Relaxed structures from a DFT study of the etch step *Mg + *OH + HCl(g) + H2O(g) → *Mg-Cl + H2O(g) + H2O(g) (HCl turning OH into H2O, with H2O as the proton's relay) on hydroxylated MgO(111), with 13.1 bridging OH per nm²

They can include metastable forms, forms that only their symmetry keeps from distorting, and reference structures, such as a clean host or a free molecule. Many lattices were held, and may come from another functional. Learned potentials proposed many of the starting structures, and made any amorphous part.

A slab (1 Cl, 27 H, 36 Mg and 49 O atoms), relaxed in r2SCAN+rVV10 with the first 36 atoms held:
113
Lattice="10.2758 0 0 -5.1379 8.8991 0 0 0 25" pbc="T T F"
H 0.854 1.482 6
H 5.992 1.482 6
H 3.423 2.966 6
H 8.561 2.966 6
H 0.854 4.449 6
H 5.992 4.449 6
H -1.714 5.932 6
H 3.423 5.932 6
H 0.854 7.415 6
H 5.992 7.415 6
H -1.715 8.898 6
H 3.424 8.898 6
O 0.855 1.48 6.954
O 5.993 1.48 6.954
O 3.424 2.963 6.954
O 8.562 2.963 6.954
O 0.855 4.446 6.954
O 5.993 4.446 6.954
O -1.714 5.929 6.954
O 3.424 5.929 6.954
O 0.855 7.412 6.954
O 5.993 7.412 6.954
O -1.714 8.896 6.954
O 3.424 8.896 6.954
Mg 2.567 1.48 8.017
Mg 7.705 1.48 8.017
Mg -0.002 2.963 8.017
Mg 5.136 2.963 8.017
Mg 2.567 4.446 8.017
Mg 7.705 4.446 8.017
Mg -0.002 5.93 8.017
Mg 5.136 5.93 8.017
Mg -2.57 7.413 8.017
Mg 2.567 7.413 8.017
Mg -0.002 8.896 8.017
Mg 5.136 8.896 8.017
O 4.28 1.482 9.233
O 9.419 1.478 9.232
O 1.712 2.96 9.232
O 6.851 2.966 9.236
O -0.859 4.445 9.233
O 4.28 4.446 9.231
O 1.707 5.929 9.234
O 6.849 5.93 9.235
O -0.859 7.413 9.234
O 4.279 7.413 9.23
O -3.425 8.894 9.236
O 1.711 8.897 9.229
Mg 3.423 0.008 10.439
Mg 5.994 1.48 10.449
Mg 8.563 2.954 10.441
Mg 0.862 4.439 10.44
Mg 5.985 4.439 10.437
Mg -1.712 5.925 10.431
Mg 3.42 5.928 10.446
Mg 0.862 7.416 10.436
Mg 5.982 7.424 10.434
Mg 0.856 1.479 10.454
Mg 3.424 2.963 10.454
Mg 3.422 8.897 10.451
O 5.138 0.002 11.634
O 7.707 1.481 11.648
O 0.003 2.958 11.64
O 2.567 4.444 11.65
O 5.127 5.93 11.638
O 2.562 7.411 11.647
O 2.572 1.473 11.662
O 5.142 2.967 11.658
O -2.564 4.47 11.672
O -0.028 5.927 11.656
O -2.562 7.398 11.665
O 5.139 8.892 11.656
Mg -0.816 4.398 12.831
Mg 6.791 5.959 12.783
Mg -0.839 7.448 12.797
Mg 1.709 0.009 12.903
Mg 4.28 1.472 12.895
Mg 9.413 1.478 12.893
Mg 6.855 2.95 12.874
Mg 1.721 2.971 12.9
Mg 4.292 4.445 12.89
Mg 1.717 5.927 12.874
Mg 4.271 7.418 12.885
Mg 1.704 8.882 12.894
O 0.855 1.487 13.934
O 5.994 1.481 13.929
O -1.711 2.979 13.918
O 3.447 2.964 13.937
O 0.85 4.456 13.922
O 6.071 4.486 13.934
O 3.434 5.926 13.927
O -4.266 7.396 13.91
O 0.807 7.387 13.901
O -1.705 8.844 13.922
O 3.417 8.891 13.931
O -1.728 5.803 14.201
H -2.372 5.181 14.604
H 6.028 1.451 14.884
H 0.805 1.567 14.885
H 3.389 2.965 14.891
H 8.496 3.022 14.876
H 5.993 4.401 14.885
H 0.769 4.613 14.869
H 3.332 5.931 14.878
H 0.75 7.273 14.858
H 6.015 7.361 14.865
H -1.616 8.782 14.874
H 3.399 8.877 14.886
H -1.141 6.049 14.999
O 7.813 4.137 16.519
H -1.71 4.736 16.748
Cl -0.159 6.151 16.652
H 7.403 3.923 17.362

A slab (1 Cl, 27 H, 36 Mg and 49 O atoms), relaxed in r2SCAN+rVV10 with the first 36 atoms held:
113
Lattice="10.2758 0 0 -5.1379 8.8991 0 0 0 25" pbc="T T F"
H 0.854 1.482 6
H 5.992 1.482 6
H 3.423 2.966 6
H 8.561 2.966 6
H 0.854 4.449 6
H 5.992 4.449 6
H -1.714 5.932 6
H 3.423 5.932 6
H 0.854 7.415 6
H 5.992 7.415 6
H -1.715 8.898 6
H 3.424 8.898 6
O 0.855 1.48 6.954
O 5.993 1.48 6.954
O 3.424 2.963 6.954
O 8.562 2.963 6.954
O 0.855 4.446 6.954
O 5.993 4.446 6.954
O -1.714 5.929 6.954
O 3.424 5.929 6.954
O 0.855 7.412 6.954
O 5.993 7.412 6.954
O -1.714 8.896 6.954
O 3.424 8.896 6.954
Mg 2.567 1.48 8.017
Mg 7.705 1.48 8.017
Mg -0.002 2.963 8.017
Mg 5.136 2.963 8.017
Mg 2.567 4.446 8.017
Mg 7.705 4.446 8.017
Mg -0.002 5.93 8.017
Mg 5.136 5.93 8.017
Mg -2.57 7.413 8.017
Mg 2.567 7.413 8.017
Mg -0.002 8.896 8.017
Mg 5.136 8.896 8.017
O 4.284 1.482 9.237
O 9.417 1.477 9.226
O 1.712 2.963 9.225
O 6.847 2.964 9.234
O -0.864 4.449 9.231
O 4.282 4.447 9.241
O 1.712 5.931 9.232
O 6.845 5.931 9.239
O -0.856 7.415 9.232
O 4.282 7.406 9.24
O -3.426 8.897 9.23
O 1.712 8.891 9.234
Mg 0.853 1.478 10.442
Mg 5.994 1.469 10.442
Mg 3.412 2.95 10.43
Mg -1.709 2.961 10.436
Mg 0.85 4.446 10.441
Mg 5.997 4.449 10.44
Mg -1.705 5.936 10.441
Mg 3.417 5.938 10.442
Mg -4.281 7.423 10.448
Mg 3.425 8.894 10.45
Mg 0.856 7.413 10.455
Mg -1.713 8.895 10.453
O 2.57 1.483 11.647
O 7.703 1.474 11.629
O -0.005 2.966 11.62
O 2.557 4.446 11.631
O 0.001 5.93 11.647
O -2.564 7.42 11.641
O 5.138 8.891 11.646
O 5.142 0.001 11.662
O 5.146 2.977 11.674
O 7.681 4.449 11.666
O 5.141 5.907 11.703
O 2.577 7.404 11.672
Mg 6.874 2.928 12.824
Mg 4.208 4.401 12.777
Mg -3.374 5.98 12.832
Mg 1.703 0.019 12.893
Mg 6.853 0.004 12.901
Mg -0.86 1.495 12.861
Mg 4.276 1.466 12.899
Mg 1.692 2.951 12.875
Mg -0.839 4.447 12.878
Mg 1.716 5.917 12.885
Mg -0.84 7.409 12.897
Mg 4.279 7.434 12.906
O 8.564 0.012 13.934
O 0.838 1.486 13.929
O 5.996 1.523 13.923
O 3.438 2.973 13.907
O 8.517 2.991 13.893
O 0.881 4.446 13.933
O -1.711 5.926 13.918
O 0.888 7.403 13.935
O 6.001 7.394 13.931
O -1.714 8.886 13.931
O 3.541 5.869 13.977
O 5.985 4.594 14.23
H 5.289 5.232 14.513
H -1.478 2.907 14.819
H 3.39 0.02 14.886
H 8.643 0.142 14.879
H 6.104 1.545 14.873
H 0.683 1.693 14.861
H 3.323 2.985 14.857
H 0.696 4.242 14.861
H -1.758 5.844 14.873
H 3.17 5.826 14.86
H 0.804 7.362 14.886
H -4.195 7.555 14.871
H 6.575 4.469 15.038
O 7.463 4.594 16.393
H -1.981 4.043 16.507
Cl -0.304 2.961 16.635
H 7.053 4.608 17.263

A slab (1 Cl, 27 H, 36 Mg and 49 O atoms), relaxed in r2SCAN+rVV10 with the first 36 atoms held:
113
Lattice="10.2758 0 0 -5.1379 8.8991 0 0 0 25" pbc="T T F"
H 0.854 1.482 6
H 5.992 1.482 6
H 3.423 2.966 6
H 8.561 2.966 6
H 0.854 4.449 6
H 5.992 4.449 6
H -1.714 5.932 6
H 3.423 5.932 6
H 0.854 7.415 6
H 5.992 7.415 6
H -1.715 8.898 6
H 3.424 8.898 6
O 0.855 1.48 6.954
O 5.993 1.48 6.954
O 3.424 2.963 6.954
O 8.562 2.963 6.954
O 0.855 4.446 6.954
O 5.993 4.446 6.954
O -1.714 5.929 6.954
O 3.424 5.929 6.954
O 0.855 7.412 6.954
O 5.993 7.412 6.954
O -1.714 8.896 6.954
O 3.424 8.896 6.954
Mg 2.567 1.48 8.017
Mg 7.705 1.48 8.017
Mg -0.002 2.963 8.017
Mg 5.136 2.963 8.017
Mg 2.567 4.446 8.017
Mg 7.705 4.446 8.017
Mg -0.002 5.93 8.017
Mg 5.136 5.93 8.017
Mg -2.57 7.413 8.017
Mg 2.567 7.413 8.017
Mg -0.002 8.896 8.017
Mg 5.136 8.896 8.017
O 4.276 1.482 9.237
O 9.419 1.476 9.239
O 1.711 2.96 9.234
O 6.846 2.963 9.233
O -0.858 4.439 9.231
O 4.284 4.45 9.234
O 1.714 5.931 9.226
O 6.847 5.929 9.233
O -0.859 7.414 9.225
O 4.284 7.417 9.24
O -3.428 8.897 9.241
O 1.71 8.896 9.23
Mg 0.85 1.482 10.44
Mg 3.433 2.97 10.442
Mg 8.551 2.967 10.442
Mg 0.854 4.452 10.435
Mg -1.712 5.924 10.441
Mg 3.424 5.932 10.45
Mg 0.856 7.412 10.443
Mg 5.988 7.402 10.442
Mg -1.697 8.892 10.43
Mg 3.413 8.892 10.448
Mg 5.992 1.481 10.453
Mg 5.992 4.447 10.456
O 7.695 1.481 11.641
O 2.573 4.447 11.628
O 7.703 4.448 11.648
O -0.003 5.925 11.62
O -2.565 7.403 11.632
O 2.57 7.416 11.646
O -0.006 8.897 11.647
O 0.015 0.012 11.704
O 2.549 1.481 11.674
O 0.008 2.94 11.666
O 5.129 2.966 11.662
O 5.138 5.942 11.673
Mg 9.347 1.501 12.833
Mg 1.728 3.003 12.824
Mg -3.352 8.855 12.776
Mg 4.293 1.484 12.899
Mg 6.842 2.98 12.898
Mg 4.27 4.447 12.902
Mg -0.868 4.462 12.88
Mg -3.418 5.939 12.886
Mg 1.698 5.92 12.86
Mg -0.838 7.403 12.876
Mg 4.262 7.4 12.907
Mg 1.695 8.878 12.893
O 3.407 0.005 13.908
O 8.573 0.013 13.931
O 6 1.484 13.931
O 3.384 2.945 13.924
O 8.561 2.967 13.918
O 0.852 4.393 13.893
O 5.982 4.481 13.935
O 3.407 5.924 13.935
O -1.726 5.952 13.936
O 0.858 7.395 13.928
O -4.288 7.545 13.979
O 0.728 1.403 14.236
H 0.528 0.481 14.52
H 0.796 4.683 14.818
H 5.989 1.438 14.886
H -1.613 2.964 14.872
H 3.306 3.028 14.874
H 6.051 4.427 14.887
H -1.455 5.897 14.863
H 3.248 5.927 14.879
H -4.064 7.243 14.861
H 0.762 7.156 14.86
H -1.686 8.805 14.858
H 3.253 8.895 14.87
H 0.533 1.978 15.039
O -0.044 2.697 16.386
H 0.044 3.69 16.502
Cl 0.204 5.679 16.637
H 0.107 2.331 17.262
